DFT results

With r2SCAN+rVV10 shifted to the HSE06 gap, we obtain for C24H38N8O8 (P-1) an index of refraction at 589 nm along a principal axis tilted 28° from a of 1.60, a principal refractive index at 589 nm (12° from b) of 1.70 and a n at 589 nm along the indicatrix axis 24° from the crystallographic c axis of 1.80.